First-principles data

non-crystalline GeS2, one Ne atom, at the bottleneck of one simulation cell, centered 2.5 Å from the nearest atom of the unperturbed glass, shortest guest–host contact Ne···S 2.80 Å
functional: transition-state theory on r2SCAN+rVV10
remark: not checked against measurements; a learned potential made the glass; the top is approximate, as no saddle converged; uncertain by an order of magnitude or more; a real film may be far more permeable
log₁₀[P/(mol m⁻¹ s⁻¹ Pa⁻¹)] (that cell, dilute gas, 25 °C): -19.3
log₁₀[P/(mol m⁻¹ s⁻¹ Pa⁻¹)] (that cell, dilute gas, 200 °C): -17.2
log₁₀[P/(mol m⁻¹ s⁻¹ Pa⁻¹)] (that cell, dilute gas, 400 °C): -16.2

non-crystalline InGaZnO4, one Kr atom
functional: transition-state theory on r2SCAN+rVV10
remark: not checked against measurements; a learned potential made the glass; uncertain by an order of magnitude or more; a real film may be far more permeable; in some cells a lower path may be missing, or the gas only turns or shifts at the saddle, or one of the path's saddles is unconfirmed, so the barrier may be too low
log10 permeability in mol/(m s Pa) at 25 °C (dilute-gas limit, median of 5 cells): -94.6
log10 permeability in mol/(m s Pa) at 200 °C (dilute-gas limit, median of 5 cells): -65.0
log10 permeability in mol/(m s Pa) at 400 °C (dilute-gas limit, median of 5 cells): -50.0